Simulation summary

CdPbSe2 in R-3m; DFT-PBE; hole mass (harmonic mean over directions) 0.446 m_e
tetragonal KSrI3 in P4/mbm, #127; PBE+D3+SOC (remark: doubtful); hole mass (harmonic mean over directions) 0.776 m_e
tetragonal NaBa4Sb3O in I4/mcm, #140; DFT-PBE; hole mass (harmonic mean over directions) 0.704 m_e
tetragonal ordered Sn0.5Si0.5O2 in P-42_1m, #113; DFT (LDA); hole mass (harmonic mean over directions) 1.493 m_e
orthorhombic AsTaF8 in Cmmm, #65, under an applied pressure of 1 GPa; PBE+D3(BJ) (remark: doubtful); hole mass (harmonic mean over directions) 2.484 m_e
WMo3O12 in Pm; rev-vdW-DF2; hole mass (harmonic mean over directions) 1.751 m_e
tetragonal barium monoxide in P4/nmm, #129; PBE+D3(BJ); hole mass (harmonic mean over directions) 1.740 m_e
K3NaTe2O8 in P-3m1; DFT-r2SCAN (remark: doubtful); hole mass (harmonic mean over directions) 3.046 m_e
orthorhombic ordered Mg0.2Zn0.8O in Imm2, #44, uniaxial strain ∥ [010]: -1.2%; DFT-PBEsol (remark: doubtful); hole mass (harmonic mean over directions) 0.565 m_e
trigonal Sc2Ge2Te5 in P-3m1, #164; rVV10; hole mass (harmonic mean over directions) 0.703 m_e
rhombohedral ordered Ga1.5In0.5O3 in R3, #146; DFT-PBE; hole mass (harmonic mean over directions) 1.546 m_e; shear modulus (Hill average) 74.50 GPa; Young's modulus (Hill average) 196.3 GPa; elastic constant C11 318.6 GPa; elastic constant C12 152.5 GPa
orthorhombic Mg2ZnO3 in Immm, #71, (001) plane strained biaxially by +4.5%; DFT-PBE (remark: doubtful); hole mass (harmonic mean over directions) 2.433 m_e
Pb3Ti2SnO9 in P4mm; r²SCAN+rVV10; hole mass (harmonic mean over directions) 0.597 m_e
orthorhombic Si2GeO6 in C222, #21, under biaxial strain of +1.6% in the (001) plane, other dimensions fixed; BLYP (remark: doubtful); hole mass (harmonic mean over directions) 2.829 m_e
monoclinic ordered Zr0.5Ti0.5O2 in Cm, #8, under biaxial strain of +3% in the (001) plane, other dimensions fixed; DFT-PBEsol; hole mass (harmonic mean over directions) 1.568 m_e; energy relative to the unstrained cell 20.31 meV/atom; mean in-plane stress, positive in tension 8.601 GPa
beta-Si3N4 in P63/m, +1% biaxial strain in the (0001) plane; DFT-PBE; hole mass (harmonic mean over directions) 1.105 m_e; mean in-plane stress, positive in tension 5.307 GPa
monoclinic LuScSi2O7 in C2/c, #15; DFT-r2SCAN (remark: doubtful); hole mass (harmonic mean over directions) 2.791 m_e
MgCdZn2S4 in P3m1, +1.5% uniaxial strain along [11-20], other dimensions held; PBE+D3(BJ)+U; hole mass (harmonic mean over directions) 0.606 m_e; energy relative to the unstrained cell 1.330 meV/atom; uniaxial stress, positive in tension 1.408 GPa
trigonal YGa2N3 in P3m1, #156; DFT-PBEsol; hole mass (harmonic mean over directions) 2.413 m_e
rhombohedral Li2VNbO6 in R3, #146; revPBE; hole mass (harmonic mean over directions) 2.133 m_e
Ba2TiSnO6 in Fm-3m; AM05 (remark: doubtful); hole mass (harmonic mean over directions) 1.116 m_e
Ga2TeSe in P63mc; DFT (LDA); hole mass (harmonic mean over directions) 0.128 m_e
rhombohedral ordered AlP0.4As0.6 in R3m, #160, (0001) plane strained biaxially by -0.5%; DFT-PBE; hole mass (harmonic mean over directions) 0.286 m_e; energy relative to the unstrained cell 0.644 meV/atom; mean in-plane stress, positive in tension -0.859 GPa
hexagonal Sc2AlB3N6 in P-6, #174; PBE+D3(BJ); hole mass (harmonic mean over directions) 1.489 m_e